According to HSE06, the (101) surface of La5YAg4 (P4/mmm) (11.0 Å film) has an average DOS within approximately ±0.2 eV of the Fermi level of 0.814 states/eV per atom. At the LDA level, the (1 0 0) face of V4 W5 (I4/mmm, #139) (9.2 Å film) shows an average DOS within approximately ±0.2 eV of the Fermi level of 1.265 states/eV per atom, a spin polarization near the Fermi level of 22.40 % and a largest atomic spin magnetic moment of 1.078 μ_B. At the LDA level, the (100) surface of CaCu2Al2 (I4/mmm) (4.1 Å film) (remark: doubtful) shows an average DOS within approximately ±0.2 eV of the Fermi level of 0.590 states/eV per atom. At the PBEsol level, the (010) surface of SmAsTe (Pnma) (4.0 Å film) shows an average DOS within approximately ±0.2 eV of the Fermi level of 3.354 states/eV per atom, a spin polarization near the Fermi level of 99.90 % and a largest atomic spin magnetic moment of 5.680 μ_B. At the r2SCAN level, the (11-20) face of Al2 Ga1 Ni4 Y1 (R-3m, #166) (8.0 Å film) shows an average DOS within approximately ±0.2 eV of the Fermi level of 0.554 states/eV per atom. According to r2SCAN, the (11-20) face of Ir1 Pd5 (P-6m2, #187) (8.2 Å film) has an average DOS within approximately ±0.2 eV of the Fermi level of 1.855 states/eV per atom. At the HSE12s level, the (11-20) surface of Ti2VMoC4 (R3m) (4.5 Å film) shows an average DOS within approximately ±0.2 eV of the Fermi level of 0.296 states/eV per atom. At the optB88-vdW level, the (1 1 0) face of Ag1 Ca1 La1 Y1 (P4mm, #99) (5.1 Å film) shows an average DOS within approximately ±0.2 eV of the Fermi level of 1.155 states/eV per atom. According to PBEsol, the (1 1 0) face of Rh1 Ru1 Ti1 Zn1 (P4mm, #99) (4.3 Å film) (remark: doubtful) has an average DOS within approximately ±0.2 eV of the Fermi level of 1.297 states/eV per atom. According to PBEsol, the (1 1 0) face of Al2 Cu1 Pt3 (P4/mmm, #123) (8.0 Å film) has an average DOS within approximately ±0.2 eV of the Fermi level of 0.383 states/eV per atom. At the LDA level, the (1 1 0) face of Ga1 Ni1 Ta1 (I4mm, #107) (12.1 Å film) shows an average DOS within approximately ±0.2 eV of the Fermi level of 0.629 states/eV per atom. At the vdW-DF-C09 level, the (1 0 0) face of lanthanum cobalt phosphide oxide (P4/nmm, #129) (3.9 Å film) (remark: doubtful) shows an average DOS within approximately ±0.2 eV of the Fermi level of 0.458 states/eV per atom. At the r2SCAN level, the (10-10) face of Co1 In8 (P-62m, #189) (6.7 Å film) (remark: doubtful) shows an average DOS within approximately ±0.2 eV of the Fermi level of 0.690 states/eV per atom. At the PBEsol level, the (0 1 0) face of Ge1 Si3 V1 W1 (Amm2, #38) (9.0 Å film) shows an average DOS within approximately ±0.2 eV of the Fermi level of 0.729 states/eV per atom. According to r2SCAN, the (11-20) face of Co1 Ni2 Sr1 (R-3m, #166) (8.0 Å film) has an average DOS within approximately ±0.2 eV of the Fermi level of 0.774 states/eV per atom, a spin polarization near the Fermi level of -54.49 % and a largest atomic spin magnetic moment of 2.036 μ_B. At the HSE06 level, a (0001) thin film of In3 Ir2 (about 11 Å thick) shows an average DOS within approximately ±0.2 eV of the Fermi level of 0.447 states/eV per atom. According to optB88-vdW, the (100) surface of BaIr2Sn2 (P4/nmm) (4.5 Å film) has an average DOS within approximately ±0.2 eV of the Fermi level of 0.592 states/eV per atom. At the PBEsol level, a (001) thin film of Co1 Hf2 Ni6 (about 12 Å thick (on the ordered crystal's own axes), with Pt for the outermost Ni) shows an average DOS within approximately ±0.2 eV of the Fermi level of 1.000 states/eV per atom, a spin polarization near the Fermi level of -20.51 % and a largest atomic spin magnetic moment of 0.859 μ_B. According to r2SCAN, the (1 1 0) face of Co1 Ni2 Sn4 (C2/m, #12) (3.8 Å film) has an average DOS within approximately ±0.2 eV of the Fermi level of 0.519 states/eV per atom, a spin polarization near the Fermi level of -20.42 % and a largest atomic spin magnetic moment of 1.953 μ_B. At the r²SCAN+SOC level, In1 La1 Sc1 (P4/nmm, #129) shows an average DOS within approximately ±0.2 eV of the Fermi level of 1.517 states/eV per atom. According to LDA, the (11-20) face of Ag1 Ba1 Zn2 (R3m, #160) (4.5 Å film) has an average DOS within approximately ±0.2 eV of the Fermi level of 0.930 states/eV per atom. According to SOGGA, Au2 Ti1 (I4/mmm, #139) has an average DOS within approximately ±0.2 eV of the Fermi level of 0.622 states/eV per atom, a Fermi-surface average of vF of 2.151 10⁵ m/s, a spin polarization near the Fermi level of 33.00 % and a largest atomic spin magnetic moment of 0.251 μ_B. At the r²SCAN+rVV10 level, O1 Zr2 (P-3m1, #164) shows an average DOS within approximately ±0.2 eV of the Fermi level of 0.291 states/eV per atom and a Fermi-surface average of vF of 5.578 10⁵ m/s. According to HSE06, Fe1 P1 Ti1 (P-62m, #189) has an average DOS within approximately ±0.2 eV of the Fermi level of 0.400 states/eV per atom. At the r²SCAN+rVV10 level, LaRuCoB2 (I-4m2) shows an average DOS within approximately ±0.2 eV of the Fermi level of 0.292 states/eV per atom. At the TASK level, the (1 0 0) face of Bi1 Se1 Y1 (P4/nmm, #129) (6.3 Å film) (remark: doubtful) shows an average DOS within approximately ±0.2 eV of the Fermi level of 0.532 states/eV per atom. According to HSE06, the (11-20) face of C4 Nb1 Ta2 V1 (R-3m, #166) (7.7 Å film) has an average DOS within approximately ±0.2 eV of the Fermi level of 0.336 states/eV per atom. According to BEEF-vdW, the (10-11) face of Cu1 In4 Pt2 (R-3m, #166) (3.7 Å film) has an average DOS within approximately ±0.2 eV of the Fermi level of 0.557 states/eV per atom. According to PBEsol, the (1 1 0) face of Al1 Nb1 Ni1 Ru1 (F-43m, #216) (10.7 Å film) has an average DOS within approximately ±0.2 eV of the Fermi level of 0.884 states/eV per atom. At the rev-vdW-DF2 level, a (100) thin film of Bi1 Ca2 Pd2 (about 8 Å thick (on the ordered crystal's own axes), with Mg for the outermost Ca) (remark: doubtful) shows an average DOS within approximately ±0.2 eV of the Fermi level of 0.371 states/eV per atom. According to LDA, the (1 1 0) face of Al5 Co1 Cu3 Ni1 (P4mm, #99) (8.2 Å film) has an average DOS within approximately ±0.2 eV of the Fermi level of 0.428 states/eV per atom and a largest atomic spin magnetic moment of 0.000 μ_B. At the r²SCAN+SOC level, the (1 0 0) face of Ge1 In2 Pd5 (Pbam, #55) (14.0 Å film) shows an average DOS within approximately ±0.2 eV of the Fermi level of 0.363 states/eV per atom.